Calculated properties

MgCd2SnS4 (P3m1, No. 156), fixed MgCd2ZnS4 cell / DFT-r2SCAN / ⟨dNN⟩: 2.432 angstrom / mean distance between the tin site and the 4 closest atoms: 2.687 angstrom
Mg4CdO5 (I4/m, No. 87), fixed Mg4ZnO5 cell / DFT-PBE / ⟨dNN⟩: 2.042 angstrom / mean distance between the cadmium site and the 6 closest atoms: 2.230 angstrom
La2VMoN4 (P-6m2), +3% biaxial strain in the (0001) plane, other dimensions held / DFT-PBEsol / ⟨dNN⟩: 2.254 angstrom / distance from nitrogen to the closest atom in its first coordination shell: 2.157 angstrom / longest N bond length in the first coordination shell: 2.612 angstrom
SnO, sheet, +1.6% biaxial strain in its plane / DFT-PBEsol / ⟨dNN⟩: 2.126 angstrom / thickness d from the bottommost to the topmost atom: 2.651 angstrom / distance from tin to the closest atom in its first coordination shell: 2.126 angstrom / longest Sn bond length in the first coordination shell: 2.168 angstrom
t-Se, biaxially strained by +3.6% in the (11-20) plane, cell otherwise fixed / PBE+D3(BJ) / ⟨dNN⟩: 2.447 angstrom / distance from selenium to the closest atom in its first coordination shell: 2.443 angstrom / longest Se bond length in the first coordination shell: 2.453 angstrom
Zr5CN4 (C2/m), +3% biaxial strain in the (100) plane, other dimensions held / DFT-r2SCAN / ⟨dNN⟩: 2.313 angstrom / distance from carbon to the closest atom in its first coordination shell: 2.292 angstrom / longest C bond length in the first coordination shell: 2.342 angstrom
Au2PbP2 (Cmcm, No. 63), biaxially strained by +1.5% in the (010) plane, cell otherwise fixed / DFT-PBE / ⟨dNN⟩: 2.444 angstrom / distance from phosphorus to the closest atom in its first coordination shell: 2.260 angstrom / longest P bond length in the first coordination shell: 2.381 angstrom
TiPtSTe3, 2D sheet, isotropic in-plane strain of -0.75% / DFT-PBEsol / ⟨dNN⟩: 2.528 angstrom / thickness d from the bottommost to the topmost atom: 3.469 angstrom / distance from sulfur to the closest atom in its first coordination shell: 2.356 angstrom / longest S bond length in the first coordination shell: 2.474 angstrom
Na2ClI (R-3m, No. 166), fixed Ag2ClI cell / DFT (LDA) / ⟨dNN⟩: 2.765 angstrom / mean distance between the sodium site and the 6 closest atoms: 2.830 angstrom
NiFe (Pm-3m, No. 221), fixed NiZn cell / DFT-PBEsol / ⟨dNN⟩: 2.462 angstrom / mean distance between the iron site and the 8 closest atoms: 2.462 angstrom
Zr3NiSi4 (Pm, No. 6), fixed Ti3NiSi4 cell / DFT-PBEsol / ⟨dNN⟩: 2.435 angstrom / avg. 1NN shell distance (Zr site): 2.686 angstrom
InGaN2 (P3m1, No. 156), under uniaxial strain of +1% in the [0001] direction, other dimensions fixed / DFT-PBEsol / ⟨dNN⟩: 2.017 angstrom / distance from nitrogen to the closest atom in its first coordination shell: 1.936 angstrom / longest N bond length in the first coordination shell: 2.181 angstrom